First-principles data

Task: estimate the DD-PBE0 on HSE06 geometries result for C on O's site next to Nb on Hf's site in monoclinic HfO2 [P21/c] (charge -2, spin 1/2, on the O site with 4 Hf at a mean 2.20 Å, about C1 symmetry, nucleus: Hf with 6 O at 2.08 to 2.29 Å and 1 C at 2.17 Å, 3.88 Å from the atom with the most spin) (remark: hardly checked against measurements for such a metal; the isotropic part lacks core polarization).
Answer: isotropic component of the ¹⁷⁷Hf hyperfine tensor 9.95 MHz and axial part (A∥ − A_iso)/2 of the ¹⁷⁷Hf hyperfine tensor 0.68 MHz

Task: estimate the DD-PBE0 on HSE06 geometries result for a La-for-Zr substitution adjacent to a La-for-Zr substitution in HfZrO₄ [Pc, monoclinic] (polar orthorhombic phase, Hf and Zr in alternate (001) planes, charge -1, spin 1/2, about C1 symmetry, nucleus: Hf with 7 O at 2.00 to 2.36 Å, 2.08 Å from the atom with the most spin) (remark: this charge is never the stable one; the isotropic part lacks core polarization).
Answer: isotropic component of the ¹⁷⁷Hf hyperfine tensor -21.8 MHz and axial part (A∥ − A_iso)/2 of the ¹⁷⁷Hf hyperfine tensor -0.92 MHz